Simulation summary

compound	symmetry	system	method	remark	result
gaseous AlMeCl	-	name: chloro(methyl)aluminium	binary-encounter-Bethe (BEB) theory on G0W0 levels//ωB97X-D3(BJ)	not checked against measurements	electron energy at which the ionization cross section peaks 62 eV
amorphous 2:1:2 indium-gallium-zinc oxide	-	O atom (bonded to 1 In, 1 Ga and 2 Zn; 3.75 Å from the defect) at interstitial H (charge -1; as H on metal; nearest metals Ga at 1.6 Å, Ga at 1.9 Å, Zn at 3.1 Å, In at 3.1 Å and Ga at 3.4 Å)	r²SCAN	not checked against measurements; a learned potential made the glass; usually not the lowest form at this charge; includes a lasting rearrangement of the glass; without the cell's charged background, about 0.2 eV higher per unit of positive charge; with the core hole its sign may differ	initial-state O 1s binding energy relative to the average for oxygen in the defect-free film 0.12 eV; defect-induced initial-state shift in the O 1s binding energy of the same atom -0.20 eV
α-Al2O3	R-3c	Li on Al's site, charge -1, spin 1/2, about C1 symmetry, nucleus: Al with 6 O at 1.83 to 1.97 Å, 1.87 Å from the atom with the most spin	HSE	the isotropic part lacks core polarization	isotropic hyperfine parameter a for ²⁷Al -24.2 MHz; ²⁷Al anisotropic hyperfine constant b (A∥ = a + 2b) 1.17 MHz
cubic BN (F-43m) with Si on 1.56% of the B sites (1.3×10²¹ cm⁻³)	-	periodic array of neutral dopants, at the undoped r2SCAN lattice, no spin-orbit coupling	LAK on r²SCAN geometries	not checked against measurements	change in VBM energy due to doping, with the host atom cores as reference -0.047 eV; Bloch spectral weight of the VB edge 99 %; Si share of the VB edge 0.2 %; host-core-aligned shift of the conduction band minimum (CBM) with doping -0.192 eV; Bloch spectral weight of the CB edge 98 %; Si character of the CBM 6.3 %
amorphous InZnO_x (In/Zn = 2/1)	-	H atom (of a hydroxyl; nearest O at 0.971 and 2.13 Å; its O has In at 2.25 Å (which has 5 O), In at 2.29 Å (6 O), In at 2.32 Å (6 O)) at interstitial H (charge +1; as a hydroxyl; nearest metals Zn at 2.4 Å, In at 2.6 Å, Zn at 2.8 Å, In at 2.9 Å and In at 2.9 Å)	LAK on r²SCAN geometries	such values missed their lab check, which had only other elements; a learned potential made the glass	nuclear quadrupole coupling constant C_Q of ²H 0.279 MHz; EFG asymmetry parameter η 0.08
amorphous 1:4:1 indium-gallium-zinc oxide	-	O atom (bonded to 1 In and 2 Ga; 2.87 Å from the defect) at an O vacancy (charge +2; the missing O was bonded to 3 Ga; nearest metals Ga at 2.4 Å, Ga at 2.8 Å, Ga at 2.9 Å, Ga at 3.2 Å and Ga at 3.3 Å)	r²SCAN	not checked against measurements; a learned potential made the glass; includes a lasting rearrangement of the glass; without the cell's charged background, about 0.2 eV higher per unit of positive charge; with the core hole its sign may differ	initial-state O 1s binding energy relative to the average for oxygen in the defect-free film -0.20 eV; defect-induced initial-state shift in the O 1s binding energy of the same atom 0.21 eV
MFM capacitor at V = 0 (film: Pca21 ZrO₂ (001), both electrodes: W (110))	-	8 cation planes thick, bcc W strained to fit the film, abrupt single-domain model, polarization counted from cubic fluorite, with 1 O added for each outermost cation at its top interface, polarized away from the top interface	r²SCAN+rVV10	not checked against measurements	out-of-plane electric field in the film (negative when opposite to the polarization) 0.1 MV/cm
α-cristobalite SiO2(101) with 4.9 single silanols per nm²	-	band of the bend of OH bonded to Si (mixed with the Si-O stretch of OH bonded to Si; motion of the slab's own bonds; the higher in wavenumber of 2 such; 4 modes per cell), 1.6 nm² cell	rev-vdW-DF2	not checked against measurements	integrated IR absorption intensity per cell, polarised along the surface normal 41 km/mol
one incorporated water molecule, molecular or as an OH pair, in amorphous In-Ga-O with atomic ratio In:Ga = 1:5	-	charge 0, as two hydroxyls, with O bonded to Ga at 1.97 Å, Ga at 2.12 Å, and O bonded to Ga at 1.93 Å, In at 2.17 Å	r²SCAN	a learned potential made the glass	highest harmonic vibrational frequency of the defect atoms (host fixed) 3634 cm⁻¹; Bader charge averaged over those O atoms -1.30 e
Ta₄N₅	I4/m	point defect Ga_Ta, element-rich limits at μi = μi(pure element) or where a vacancy formation energy reaches zero, other compounds neglected	optB86b-vdW on r²SCAN geometries	not checked against measurements	solution energy of Ga under Ta-rich conditions, relative to bulk Ga 3.28 eV; solution energy of Ga under N-rich conditions, relative to bulk Ga 0.73 eV
4H-SiC	-	point defect Cd_Si, 4H polytype, charge 0, spin 1, on the hexagonal site of Si, about Cs symmetry, nucleus: Si with 4 C at 1.83 to 1.90 Å, 1.83 Å from the atom with the most spin, mean of 2 alike	r²SCAN on HSE06 geometries	the isotropic part lacks core polarization	²⁹Si isotropic hyperfine coupling constant 10.8 MHz; anisotropic ²⁹Si hyperfine constant b (A∥ = a + 2b) 0.20 MHz
BN	F4̄3m	point defect Cr_B, μ_tot(q = -1) = 4 μB, μ_tot(q = -2) = 5 μB	HSE06 + one-dimensional multiphonon theory	the carrier changes its orbital on the way; such values missed their lab check badly, and real capture can be far faster	electron-capture cross section of the -1 charge state at 300 K, direct multiphonon process 3.2e-18 cm²; electron-capture cross section of the -1 charge state at 150 K, direct multiphonon process 5.1e-19 cm²; electron-capture cross section of the -1 charge state at 450 K, direct multiphonon process 7.3e-18 cm²; nonradiative electron capture coefficient at 300 K, direct multiphonon emission, for a center initially in charge state -1 5.9e-11 cm³/s; activation energy of the electron capture cross-section near 300 K, charge state -1 0.06 eV